According to r²SCAN, O replacing P adjacent to O replacing P in InP (net charge 0 e) (remark: such values missed their lab check, which had only other elements; one k-point can split like atoms by about 0.3 eV) has an initial-state contribution to the P 2p XPS binding-energy shift from the pristine crystal, averaged over 2 atoms 6.3 Å from the defect centre of -0.03 eV.